Simulation summary

With r2SCAN meta-GGA, we obtain for Ba2ZnGa5 [Cmcm] a Vzz at the Zn nucleus of 9.13 ×10²¹ V/m², an EFG asymmetry parameter η at the Zn site of 0.86, an unsigned quadrupole coupling constant (QCC) of Zn of 26.9 MHz and a highest zero-field quadrupole resonance frequency of the Zn nuclei of 7.28 MHz.
Calculations on K3CdCl5 [I4/mcm] with r²SCAN+rVV10 shifted to the HSE06 gap yield an E_onset (direct absorption, α = 1/μm) of 4.93 eV, a theoretical absorption onset energy minus bandgap of 0.21 eV, an E_onset (direct absorption, α = 10/μm) of 6.42 eV, an absorption coefficient at 589 nm from direct transitions of 0.00 per μm and an ideal solar conversion efficiency of a 0.5 micron thick PV cell without phonon-assisted absorption of 0.0 %.